crystal	space group	case	theory	remark	result
NaSn2As2	R-3m	(11-20) surface, 4.1 Å film	DFT-PBE	-	DOS near E_F (about ±0.2 eV) 0.466 states/eV per atom
theta-NTa(11-20)	-	7.3 Å thick film	DFT (r2SCAN)	-	DOS near E_F (about ±0.2 eV) 0.485 states/eV per atom
PbSn4	I-4m2, no. 119	-	DFT-PBEsol	doubtful	DOS near E_F (about ±0.2 eV) 0.130 states/eV per atom
AuCuIn8	C222, no. 21	-	DFT-PBE	-	DOS near E_F (about ±0.2 eV) 0.384 states/eV per atom
GePbCSn	P3m1	-	DFT (LDA)	-	DOS near E_F (about ±0.2 eV) 0.253 states/eV per atom; mean Fermi velocity ⟨v_F⟩ 3.870 10⁵ m/s
CoGeIrSi	P2_1, no. 4	-	DFT-PBEsol	-	DOS near E_F (about ±0.2 eV) 0.306 states/eV per atom
BiLuSbSc	R3m, no. 160	-	DFT (LDA)	-	DOS near E_F (about ±0.2 eV) 0.183 states/eV per atom; mean Fermi velocity ⟨v_F⟩ 6.587 10⁵ m/s
HMoP(11-20)	P-6m2, no. 187	7.6 Å thick film	DFT-PBE	-	DOS near E_F (about ±0.2 eV) 0.390 states/eV per atom
AgAu2(010)	Immm, no. 71	10.2 Å thick film	DFT-PBEsol	-	DOS near E_F (about ±0.2 eV) 0.270 states/eV per atom
Al5Cu3Ni2(010)	Cm, no. 8	4.0 Å thick film	DFT-PBEsol	-	DOS near E_F (about ±0.2 eV) 0.499 states/eV per atom
NbSeTe	P-3m1	sheet, 2 layers	PBE+D3(BJ)	-	DOS near E_F (about ±0.2 eV) 0.991 states/eV per atom
osbornite (NTi)	-	(001)-oriented surface, 17.0 Å thick film	AM05	-	DOS near E_F (about ±0.2 eV) 0.418 states/eV per atom
CuTi	P4/mmm, no. 123	-	DFT (LDA)	-	DOS near E_F (about ±0.2 eV) 1.039 states/eV per atom; mean Fermi velocity ⟨v_F⟩ 4.261 10⁵ m/s
ThCr2Si2-type Co2P2Sr(101)	I4/mmm, no. 139	3.5 Å thick film	WC	doubtful	DOS near E_F (about ±0.2 eV) 0.754 states/eV per atom; spin polarization P close to the Fermi level -44.97 %
Pt2Si2Y(100)	P4/nmm, no. 129	4.2 Å thick film	rev-vdW-DF2	-	DOS near E_F (about ±0.2 eV) 0.572 states/eV per atom
CuO4Sr2(001)	I4/mmm, no. 139	6.2 Å thick film	DFT-PBE	doubtful	DOS near E_F (about ±0.2 eV) 0.491 states/eV per atom
Al2AuCoIn2(11-20)	R-3m, no. 166	8.4 Å thick film	DFT-PBEsol	doubtful	DOS near E_F (about ±0.2 eV) 0.637 states/eV per atom
bcc Fe(110)	-	5.9 Å thick film	RPBE	-	DOS near E_F (about ±0.2 eV) 1.036 states/eV per atom; spin polarization P close to the Fermi level -34.97 %; largest local magnetic moment (spin contribution) 2.605 μ_B
C54 TiSi2	Fddd	-	DFT-PBEsol	-	DOS near E_F (about ±0.2 eV) 0.367 states/eV per atom
MnV(110)	Pm-3m, no. 221	8.1 Å thick film	DFT-PBE	doubtful	DOS near E_F (about ±0.2 eV) 1.109 states/eV per atom
FePt	-	film, in (110) orientation,, ca. 8 Å thick, outermost iron exchanged for molybdenum	WC	doubtful	DOS near E_F (about ±0.2 eV) 0.902 states/eV per atom; spin polarization P close to the Fermi level -50.30 %; largest local magnetic moment (spin contribution) 2.452 μ_B
NbO4Ti	-	film, in (100) orientation,, film thickness ca. 10 Å, Miller indices {110} in the underlying tetragonal lattice, Se substitution at the outermost O positions	DFT-PBEsol	-	DOS near E_F (about ±0.2 eV) 0.514 states/eV per atom; spin polarization P close to the Fermi level 16.45 %; largest local magnetic moment (spin contribution) 0.540 μ_B
VN	P63mc	(11-20) surface, 4.5 Å film	BLYP	-	DOS near E_F (about ±0.2 eV) 0.717 states/eV per atom
LiMgSn(110)	F-43m, no. 216	6.7 Å thick film	AM05	-	DOS near E_F (about ±0.2 eV) 0.687 states/eV per atom